tetragonal (P42/nmc) Hf0.5Zr0.5O2 doped with Nb on 12.5% of the cation sites and charge-compensating vacancies on 3.12% of the cation sites, stress-free, one quasi-random Zr14Hf13Nb4O64 cell
functional: LDA
remark: not checked against measurements; the tetragonal cell is distorted, and is tetragonal only on average
minimum pseudocubic lattice parameter: 5.012 angstrom
intermediate pseudocubic lattice parameter: 5.013 angstrom
length of the longest pseudocubic cell edge: 5.112 angstrom

bare amorphous InGaZnO4, surface O atom (bonded to Ga, and to C of the adsorbate; 0.3 Å above the adsorbate-free surface's top heavy atom) beside intact adsorbed C2H4, coverage 0.86 per nm²
functional: r2SCAN on r2SCAN+rVV10 geometries
remark: one small patch, and a learned potential made the glass; a bond of the surface opens
Bader effective charge of oxygen in the ground state: -1.19 e
atoms-in-molecules (AIM) charge on O with the core vacancy present and its charge counted: -0.68 e

reaction PhEt* + O* → cyclo[C(CHCH3)CHCHCHCHCH]* + OH* on Ru(0001), PhEt: ethylbenzene
functional: rev-vdW-DF2
remark: this method missed its lab check; a lower path, on which other bonds change too, may exist
energy barrier measured from the isolated adsorbed reactants: 1.44 eV

α-Al2O3 (R-3c), F on O's site next to interstitial H, charge -1, spin 1/2, about C1 symmetry, nucleus: Al with 1 H at 1.58 Å and 5 O at 1.88 to 2.15 Å, 3.6 Å from the atom with the most spin
functional: HSE
remark: this charge is never the stable one
²⁷Al nuclear quadrupole coupling constant (NQCC): -14.6 MHz
EFG asymmetry (Vxx − Vyy)/Vzz: 0.56
spin density integrated over the atom's Voronoi cell: 0.041 electrons
Ns↑ − Ns↓ in the atom's PAW sphere: 0.030 electrons
net p-electron spin within the atom's projector augmented-wave sphere: 0.022 electrons
Nd↑ − Nd↓ in the atom's PAW sphere: 0.006 electrons

gas-phase reaction PdBr2 → PdBr + Br
functional: ωB97M-V//PBE0-D3(BJ) in PySCF
remark: not checked against measurements; unsure, as CCSD(T) disagrees; a ground state's spin is unsure
bond-breaking enthalpy at 298 K: 155.5 kJ mol⁻¹

c-elemental silicon, Te_Si center, charge +1, 1 unpaired electron
functional: GGA-PBEsol
remark: from a small supercell, whose images affect the defect strongly; sensitive to a small gap between the defect's levels
Te–Si bond-stretching force constant (3 nearest Si neighbours): 3.9 eV/Å²
spring constant along the line from tellurium to the 4th closest silicon atom: 4.4 eV/Å²

ferroelectric orthorhombic (Pca2_1) HfO2 with 3.12% uncompensated oxygen vacancies (per O site), (111) film at -2% biaxial strain, Hf32O62 cell, single domain, axis 1 the long one and 3 along the polarization as counted from fluorite
functional: LDA
remark: not checked against measurements
piezoelectric coefficient e33: -2.26 C/m²
piezoelectric coefficient e31: -0.96 C/m²
piezoelectric coefficient e32: -1.47 C/m²
piezoelectric coefficient e15: -0.05 C/m²
piezoelectric coefficient e24: 0.77 C/m²

amorphous SiC:H dielectric whose H atomic fraction is 42% (represented by Si40C44H60), reaction Si-Si + H2 → Si-H + H-Si of one molecule with one Si-Si bond, at one 2.41 Å bond picked as typical, with the attacked Si bonded to 3 C and 1 Si, and the leaving Si to 3 C and 1 Si at angles of 100°, 104° and 118° to the bond
functional: r2SCAN on r2SCAN+rVV10 geometries
remark: barely checked against measurements; the glass is a bond-switching model; other bonds change too; probably about 0.2 eV too low, to judge by coupled cluster on molecules; the highest of 4 saddles; the search may have missed a lower form
transition-state energy relative to the gas-phase molecule and pristine glass: 4.08 eV